First-principles data

Q: What does r2SCAN-D4//ωB97X-D3(BJ) give for the gas-phase dissociative electron attachment e⁻ + Nb(OH)2 → Nb(OH) + OH⁻ (remark: not checked against measurements)?
A: The thermodynamic energy threshold E_thr at 0 K is 3.77 eV.

Q: What does RPBE//r2SCAN+rVV10 give for the reaction O-H* + HfCp(NMe2)3 → O-Hf(C5H5)(NMe2)2* + HNMe2 (first ligand exchange) on hydroxylated monoclinic ZrO2(001), with 7.5 bridging OH per nm² (1.07 nm² cell) (remark: r2SCAN+rVV10 missed its lab check on barriers; crowded by its periodic images)?
A: The ΔE‡ relative to the adsorbed reactants is -0.44 eV, the transition-state energy relative to the separated reactants is 1.74 eV and the reverse barrier from the adsorbed products is 0.91 eV.

Q: What does r2SCAN with HSE06 band edges give for interstitial Al in β-Si3N4 (P63/m) (remark: a lower state may be missing; the guest may have taken a host atom's site)?
A: The ZPL (h⁺ capture at q = 0) is 3.07 eV, the relaxation energy for hole capture in charge state 0 is 0.93 eV, the average phonon energy for hole capture in charge state 0 is 54 meV, the lower bound to the Huang-Rhys S factor for hole capture at a centre in charge state 0 is 17.1, the classical barrier height Eb for nonradiative h⁺ capture at q = 0 is 1.24 eV and the spectral width of the emission at T = 300 K (h⁺ capture, initial q = 0) is 0.60 eV.

Q: What does HISS give for a Te substitutional on O (Te_O) in monoclinic HfO2 (P2_1/c) (on the O site with 4 Hf neighbours at a mean 2.20 Å, net spin 0 μB at charge +4 and 1 μB at charge +3) (remark: it has rearranged away from the named sites; one charge is never the lowest (negative U); an unsure charge correction; from an extrapolated curve; such barriers missed their lab check, and real ones can be far lower)?
A: The classical electron-capture energy barrier from the crossing of the configuration-coordinate curves, initial charge +4 is 0.66 eV.

Task: estimate the HSE06 on r2SCAN geometries result for an In atom (bonded to 5 O; 3.14 Å from the defect) at an O vacancy holding two H (charge +2; as one H on metal and a hydroxyl; the missing O was bonded to 3 In; nearest metals In at 1.9 Å, In at 2.1 Å, In at 2.3 Å, In at 3.1 Å and Ga at 3.3 Å) in amorphous 2:1:1 indium-gallium-zinc oxide (remark: such values missed their lab check, which had only other elements; a learned potential made the glass).
Answer: ¹¹⁵In NQCC (C_Q) -134 MHz

Q: What does DD-PBE0 on HSE06 geometries give for a B vacancy (V_B) in cubic BN (charge -2, spin 1/2, about C3v symmetry, nucleus: B with 4 N at 1.56 to 1.57 Å, 2.86 Å from the atom with the most spin, mean of 3 alike)?
A: The isotropic ¹¹B hyperfine coupling constant is -2.09 MHz, the A_dip(¹¹B) (A∥ = A_iso + 2A_dip) is 0.78 MHz, the ¹¹B nuclear quadrupole coupling eQV_zz/h is 0.08 MHz and the net unpaired spin inside the atomic Voronoi polyhedron is -0.002 electrons.

Q: What does HSE06 give for Sb on Al's site in zinc-blende AlP (F-43m) (charge +2)?
A: The separation between the antimony atom and each of its 4 nearest phosphorus atoms is 2.49 angstrom and the stretching force constant between antimony and each of its 4 nearest phosphorus atoms is 7.7 eV/Å².

Q: What does HSE06 give for an interstitially incorporated N2 molecule in amorphous indium-gallium oxide (In:Ga molar ratio of 1:5) (mean over sites beside voids, Fermi level at the conduction band minimum, against N2 gas) (remark: a learned potential made the glass; not checked against measurements; without dispersion)?
A: The E^f (q = 0) is 1.36 eV.

Task: estimate the PBEsol on HSE06 geometries result for C on Al's site in wurtzite AlN (P63mc) (charge 0, spin 1/2, about Cs symmetry, nucleus: Al with 4 N at 1.87 to 2.00 Å, 3.08 Å from the atom with the most spin, mean of 2 alike) (remark: the isotropic part lacks core polarization).
Answer: ²⁷Al Fermi contact coupling A_iso 23.6 MHz and axial hyperfine coupling constant b of ²⁷Al with A∥ = a + 2b 1.72 MHz

Q: What does r2SCAN+rVV10//rev-vdW-DF2 give for Ir(CH2CHCH2)(CO)3_ad → Ir(CH2CHCH)(CO)3_ad + H_ad on IrSi (011) (Si-terminated, axes b < a < c) (remark: this method puts whole depositions too far uphill)?
A: The ΔEr (each adsorbed species calculated separately) is 0.40 eV.

Task: estimate the transition-state theory on optB88-vdW//r2SCAN+rVV10 (no better than guessing on published processes) result for the initial uptake of tetrakis(dimethylamido)titanium after the inhibitor acetic acid (100 Pa; a layer with a one-molecule gap in each cell wherever it stays) on clean Ru(0001) vs. amorphous SiO2 with 4.1 OH/nm² (precursor at 10 Pa) (remark: r2SCAN+rVV10 missed its lab check on sticking probabilities; first steps on ideal surfaces, not a film's selectivity; one patch of a glass that a learned potential made; the slab has a lower form; this approach missed its lab check on selectivity; uptake on Ru(0001) is rough; uptake on SiO2 is rough).
Answer: log10 of the ratio of the uptake rate on Ru(0001) to that on SiO2 at 150 °C -17.2

Task: estimate the LDA result for wurtzite AlN with Lu on 33.3% of the cation sites ((0001) film at -2% biaxial strain, one quasi-random Al32Lu16N48 cell) (remark: not checked against measurements).
Answer: stiffened longitudinal acoustic velocity along c 6.71 km/s

Task: estimate the CCSD(T)//ωB97X-D3(BJ) result for the gas-phase ion-pair formation e⁻ + SiF3(NEtMe) → SiF3⁻ + NEtMe⁺ (rearranged) + e⁻ (remark: not checked against measurements).
Answer: thermodynamic energy threshold E_thr at 0 K 7.42 eV

Q: What does rev-vdW-DF2 give for HNMe2 adsorbed on bare Ni(111) (coverage 1.20 per nm², intact)?
A: The d_min(N_ads-Ni_surf) is 2.05 angstrom.

Task: estimate the r2SCAN+rVV10 result for the etch step F2(g) → F (on a further Si and a further Si) + F (on its neighbour Si), with the surface's Si-Si parted (the first reaction of F2 near the Si-Si back bond of (*Ge)(*Si)(*SiH)SiH; Ge in place of one of the site's Si neighbours) on Si(100) 2×1 with both atoms of every dimer bearing one H (1.18 nm² cell) (remark: this method missed its lab check on barriers; another bond may react more easily; no saddle was found).
Answer: ΔE‡ relative to the initial state 0.00 eV

Task: estimate the r2SCAN with HSE06 band edges result for a Hf substitutional on Cu (Hf_Cu) in Cu2O (Pn-3m) (in the growth that favours it most, with chemical potentials relative to the elements of -8.27 eV for Hf and 0 eV for Cu) (remark: an unsure finite-size correction; not checked against measurements).
Answer: formation energy (charge +3, Fermi level at VBM) 3.99 eV